Calculated properties

Formula & Symmetry & Method & ΔH$_f$ [eV atom⁻¹] \\
\hline
Ga$_2$Au$_2$Sn & P3m1 & MACE-MPA-0 (machine-learned potential) & -0.07 \\
KCrSe$_2$ & R$\bar{3}$m & PET-OMat-S (machine-learned potential) & -0.83 \\
BeAg2GeO4 & I-4 & GGA-PBEsol & -1.33 \\
Zn4SSe2Te & Pmm2 & PET-MAD-S 1.6 (machine-learned potential) & -0.82 \\